Computed values

Compound  Case  Method  Remark  Result
otherwise clean Si0.5Ge0.5(001)(2×1) of an unrelaxed epilayer lattice-locked to silicon, −2.0% biaxial strain  reaction Cl* + H* → HCl(g) (recombinative desorption) at neighbouring atoms of two dimers in one row (Si-Cl and Si-H), 2.36 nm² slab cell  r²SCAN+rVV10  not checked against measurements; one random arrangement of the alloy  ΔE_rxn (separated products) 2.65 eV; ΔE_rxn (adsorbed products, before desorption) 2.24 eV; E_des (product) 0.41 eV
CCHCHCHCCC* → CCCHCHCCC* + H* on Mo(110)  -  RPBE//rev-vdW-DF2  not checked against measurements  energy of reaction with all species adsorbed separately -0.45 eV
surface reaction HCN* → CN* + H* on the Si-terminated PtSi(011) surface (axes b < a < c)  -  optB88-vdW//rev-vdW-DF2  not checked against measurements  energy of reaction with all species adsorbed separately -0.45 eV
the reaction CH3Br* → CH3* + Br* on Al-terminated γ-TiAl(110)  -  rev-vdW-DF2  not checked against measurements  energy of reaction with all species adsorbed separately -1.23 eV
a-SiO2 with an OH site density of 4.1 sites/nm²  reaction [C2H3O2]* + Hf(NEtMe)4 → NEtMe* + [C2H3O2]Hf(NEtMe)3 (Hf(NEtMe)4 = tetrakis(ethylmethylamido)hafnium) at a full inhibitor layer of acetic acid (bound by AcOH + OH* → C2H3O2* + H2O; 3.4 per nm²), lateral cell area: 1.45 nm²  rev-vdW-DF2//r²SCAN+rVV10  not checked against measurements; one patch of a glass that a learned potential made; the slab has a lower form  reaction energy with the products still adsorbed, referenced to the separated reactants -1.29 eV; reaction energy from the separated reactants to the separated products -0.61 eV
reaction HCl* + O* → OH* + Cl* on Si-terminated TaSi2(10-12)  -  RPBE//rev-vdW-DF2  not checked against measurements; the surface itself rearranges  energy of reaction with all species adsorbed separately -0.59 eV
the reaction SiCl2F* → SiCl2* + F* on Si-terminated C54-TiSi2(111)  -  optB88-vdW//rev-vdW-DF2  not checked against measurements  energy of reaction with all species adsorbed separately 0.35 eV
bare cubic TaN(100), distorted  reaction H2 → H* + H* (with one H going to the surface's N), 1.54 nm² cell  rev-vdW-DF2//r²SCAN+rVV10  not checked against measurements; a structure isn't fully relaxed; its electronic state is in doubt; the ideal slab's distortion is peculiar to this cell  reaction energy with the products still adsorbed, referenced to the separated reactants -0.30 eV
reaction Ru(cymene)* → Ru(cyclo[C(C(CH3)2)CHCHC(CH3)CHCH])* + H* on Ru(10-11)  cymene: p-cymene  RPBE//rev-vdW-DF2  this method puts whole depositions too far uphill  energy of reaction with all species adsorbed separately 0.18 eV
splitting of chemisorbed AlHCl into adsorbed AlH and a chlorine adatom on Al-terminated RuAl(100)  -  RPBE//rev-vdW-DF2  this method puts whole depositions too far uphill  energy of reaction with all species adsorbed separately 0.04 eV
amorphous TiO2 with 4.1 OH per nm²  reaction O-H* + MoO2Cl2 → O-MoO2Cl* + HCl at a full inhibitor layer of 3-hexyne (bound by hexyne + H* → C6H11*; 2.7 per nm²), less one molecule per cell,, 1.46 nm² cell  rev-vdW-DF2//r²SCAN+rVV10  not checked against measurements; one patch of a glass that a learned potential made; the separated products may be too high  reaction energy from the separated reactants to the separated products -0.30 eV
otherwise H-covered AlN(0001)  reaction Al(CH3)3(g) + NH2* → NH(Al(CH3)2)* + CH4(g) (exchange with a surface group; the two bonds swap partners) at a surface Al atom, H on three top atoms in four, a neighbouring Al bears H, 1.00 nm² cell  HSE06-D3(BJ)//r²SCAN+rVV10  not checked against measurements; the surface rearranged as it relaxed  reaction energy from separated reactants to separated products -1.81 eV
a-Ta2O5 with an OH site density of 4.7 sites/nm²  reaction MoCl5 → MoCl4* + Cl* at a full inhibitor layer of ethanol (bound by EtOH + OH* → C2H5O* + H2O; 4.7 per nm²), lateral cell area: 1.27 nm²  rev-vdW-DF2//r²SCAN+rVV10  not checked against measurements; in the adsorbed product the ligand only bridges to the surface; one patch of a glass that a learned potential made; the slab has a lower form  reaction energy with the products still adsorbed, referenced to the separated reactants 0.04 eV
surface-fluorinated α-Al2O3(0001), 15.3 F nm⁻²  ligand transfer F* + Zn(CH3)2 → CH3* + ZnF(CH3), which hands CH3 to a top Al atom (originally bonded to 3 O and 3 F), lateral cell area of 1.37 nm²  rev-vdW-DF2//r²SCAN+rVV10  not checked against measurements; a surface atom is also pulled from its site  ΔE_rxn (separated reactants → adsorbed products, before desorption) 1.14 eV
splitting of chemisorbed Al(CH3O)I into adsorbed Al(CH3O) and an iodine adatom on Al-terminated Al3Ta(110)  -  r²SCAN+rVV10//rev-vdW-DF2  this method puts whole depositions too far uphill  energy of reaction with all species adsorbed separately 0.77 eV
a-SiC:H with 42 at.% H (modeled as Si40C44H60)  reaction Si-Si + H2 → Si-H + H-Si of one molecule with one Si-Si bond, at one 2.29 Å bond picked for a low transition state, with the attacked Si bonded to 2 C and 2 Si, and the leaving Si to 1 H, 2 C and 1 Si at angles of 94°, 107° and 116° to the bond  rev-vdW-DF2 on r²SCAN+rVV10 geometries  the same calculation in r2SCAN+rVV10 missed its lab check on reaction energies; the glass is a bond-switching model; other bonds change too  reaction energy relative to the gas-phase molecule and the pristine glass (negative = exothermic) 0.20 eV
cyclo[C(CH2CH3)(SiH)CHCHCHCH]* → EtCp* + SiH* on Si-terminated NiSi2(111)  -  rev-vdW-DF2  not checked against measurements  energy of reaction with all species adsorbed separately 0.12 eV
CCHCH(O)CH2CC* → CCCH2CH(O)CC* + H* on W(110)  -  RPBE//rev-vdW-DF2  not checked against measurements  energy of reaction with all species adsorbed separately -0.15 eV
dissociation of adsorbed cyclo[CCCH2CHCHCHCHCH2] into cyclo[CCCH2CHCHCHCHCH]* and H* on Al/Ir-terminated IrAl(110)  -  optB88-vdW//rev-vdW-DF2  not checked against measurements  energy of reaction with all species adsorbed separately 0.18 eV
pristine TiN(100)  reaction RuO4 → RuO2* + O* + O* (in which further bonds part too), lateral cell area: 1.16 nm²  rev-vdW-DF2//r²SCAN+rVV10  not checked against measurements; a structure isn't fully relaxed; other bonds change too  reaction energy with the products still adsorbed, referenced to the separated reactants -6.43 eV
reaction C5H6* → C5H5* + H* on the Al-terminated Al3Ti(110) surface  -  optB88-vdW//rev-vdW-DF2  not checked against measurements  energy of reaction with all species adsorbed separately -0.13 eV
the reaction CH2OH* → CH2* + OH* on Pt(111)  -  optB88-vdW//rev-vdW-DF2  not checked against measurements  energy of reaction with all species adsorbed separately 0.64 eV
the reaction BO* → B* + O* on Rh(111)  -  optB88-vdW//rev-vdW-DF2  not checked against measurements  energy of reaction with all species adsorbed separately 1.12 eV
the reaction cyclo[CH2CH2CHCHCH]* → CpH* + H* on Sc/Si-terminated ScSi(010) (axes c < a < b)  -  RPBE//rev-vdW-DF2  not checked against measurements  energy of reaction with all species adsorbed separately 0.34 eV